DFT results

GW (G0W0@r²SCAN) predicts that MgHgZn2Se4 (magnesium mercury zinc selenide) (space group I-42m, tetragonal) has a calculated band gap of 2.27 eV.
r²SCAN+rVV10 predicts that C12H18Cd3N12O2S4 (space group P-1) has an elastic constant (C45) of 2.4 GPa, an elastic constant (C46) of -2.2 GPa and an elastic constant (C56) of 1.1 GPa.
DFT-r2SCAN predicts that Ag6ZnSn intermetallic (space group P-1, triclinic) has a width of hyperbolic range of 0.00 eV and a mean interband ε2 from 800 to 2500 nm of 54.
DFT-r2SCAN gives S2 Sc4 Te1 (space group Cmcm, orthorhombic) a states at the Fermi level per eV per atom of its element (Sc 3d) of 0.88, a states at the Fermi level per eV per atom of its element (Te 5s) of 0.010, a states at the Fermi level per eV per atom of its element (Te 5p) of 0.065 and a states at the Fermi level per eV per atom of its element (S 3p) of 0.050.